DFT results

When an O vacancy with added F near the interface of amorphous Al2O3 on monolayer WSe2 (1.7 Å into the amorphous Al2O3 from interface 1) is calculated with TASK (remark: one site in one model; shallow levels aren't counted), the stable charge state q for all Fermi levels in the gap of the WSe₂ monolayer is 1 e.